Calculations on the transfer of one hydrogen atom from CH3CH(CH3)OH* to the surface, leaving CH3CH(CH3)O*, on Rh(111) initially covered with 1.9 Cp rings/nm² (1.57 nm² of surface per periodic cell) with optB88-vdW//rev-vdW-DF2 (remark: the same calculation in rev-vdW-DF2 missed its lab check on clean surfaces' barriers; any barrier to entering the layer is left out) yield an apparent activation energy relative to the gas-phase reactant of -0.18 eV.
Calculations on HCHO* → CH2* + O* on Ru(0001) with 1.9 nm⁻² of preadsorbed 1,3-cyclohexadiene (1.59 nm² cell, chd: 1,3-cyclohexadiene) with r2SCAN+rVV10//rev-vdW-DF2 (remark: the same calculation in rev-vdW-DF2 missed its lab check on clean surfaces' barriers; any barrier to entering the layer is left out) yield an apparent activation energy relative to the gas-phase reactant of -0.63 eV.
Calculations on the dissociation of adsorbed Al(CH3)3 to adsorbed Al(CH3)2 and CH3 on the Mo(321) surface with N(CH3)2 preadsorbed at a coverage of 3.6 nm⁻² (1.11 nm² of surface per periodic cell) with r2SCAN+rVV10//rev-vdW-DF2 (remark: the same calculation in rev-vdW-DF2 missed its lab check on clean surfaces' barriers; the layer rearranges into a higher form than its reference, and a lower one may exist) yield an apparent activation energy relative to the gas-phase reactant of -0.99 eV.
Calculations on the dissociation of adsorbed SiH(CH3)3 into adsorbed Si(CH3)3 and H on Cl-precovered Ir(111) (7.8 Cl atoms per nm²) (1.03 nm² of surface per periodic cell) with optB88-vdW//rev-vdW-DF2 (remark: the same calculation in rev-vdW-DF2 missed its lab check on clean surfaces' barriers; the search may have missed a lower arrangement of the layer; any barrier to entering the layer is left out) yield an apparent activation energy relative to the gas-phase reactant of -0.03 eV.